Calculated properties

When NbMo₄PtAl₂ in #6 is calculated with PET-OMAD-S (machine-learned potential), the E_form is -0.22 eV atom⁻¹.
When SrCaIr₃Rh in #166 is calculated with PET-MAD-S 1.6 (machine-learned potential), the E_form is -0.41 eV atom⁻¹.
We ran r2SCAN+rVV10 on SrCaCo₄O₄ in #97 and found that its E_form is -0.88 eV atom⁻¹.
We ran optB86b-vdW on Pt₈Ge in #139 and found that its E_form is -0.10 eV atom⁻¹.
When Co₃Pt₇ in #12 is calculated with r2SCAN-L (remark: doubtful: it includes the strain energy of another functional's geometry), the E_form is -0.04 eV atom⁻¹.
We ran PBE+U on RbK2Co3F9 in P1 and found that its E_form is -2.66 eV atom⁻¹.
We ran HSE on Hf2TiV2Se10 in P-3m1 (remark: doubtful: it includes the strain energy of another functional's geometry) and found that its E_form is -1.17 eV atom⁻¹.
We ran GGA-PBEsol on Hf4Pt3Au in Pm and found that its E_form is -0.96 eV atom⁻¹.
When Ga₇P₂As₃Sb₂ in #8 is calculated with GGA-PBEsol, the E_form is -0.25 eV atom⁻¹.
When Mn₅Ta in #189 is calculated with GGA-PBEsol, the E_form is 0.13 eV atom⁻¹.
When Ba5AuZn4 in P4/mmm is calculated with HSE, the E_form is -0.24 eV atom⁻¹.
When Y₂MnNi₄As₃ in #115 is calculated with LDA (remark: doubtful: it includes the strain energy of another functional's geometry), the E_form is -0.76 eV atom⁻¹.
When Ti3Sn2S3Se7 in P3m1 is calculated with r2SCAN+rVV10, the E_form is -1.00 eV atom⁻¹.
We ran rev-vdW-DF2 on Fe₂S₂ClI in #25 and found that its E_form is -0.52 eV atom⁻¹.
When scheelite-type PbWO4 in I41/a is calculated with HSE, the E_form is -1.89 eV atom⁻¹. Measurements on it find a formation enthalpy of -268.1 kcal/mol (stolzite).
When Zn2Ge2PAs3 in P1 (P1 order) is calculated with GGA-PBEsol, the E_form is -0.11 eV atom⁻¹.
We ran rev-vdW-DF2 on ZrSn₂S₄Se₂ in #8 and found that its E_form is -0.80 eV atom⁻¹.
When Pt₂Ni₂CuRu₃ in #107 is calculated with LDA (remark: doubtful: it includes the strain energy of another functional's geometry), the E_form is 0.13 eV atom⁻¹.
We ran rSCAN on Hf₂MoPt in #123 and found that its E_form is -0.70 eV atom⁻¹.
We ran r²SCAN on RhPdAs in P-62m and found that its E_form is -0.49 eV atom⁻¹.
When Ba₂ZnBi₂ in #72 is calculated with HSE (remark: doubtful: it includes the strain energy of another functional's geometry), the E_form is -0.91 eV atom⁻¹.
When Mg₃LiHg₂ in #123 is calculated with r2SCAN+D3(BJ) (remark: doubtful: it includes the strain energy of another functional's geometry), the E_form is -0.22 eV atom⁻¹.
When LaCu₄In in #65 is calculated with PET-OMat-S (machine-learned potential), the E_form is -0.21 eV atom⁻¹.
We ran r2SCAN+D3(BJ) on Ag₂HgGeS₂Se₂ in #42 (remark: doubtful: it includes the strain energy of another functional's geometry) and found that its E_form is -0.26 eV atom⁻¹.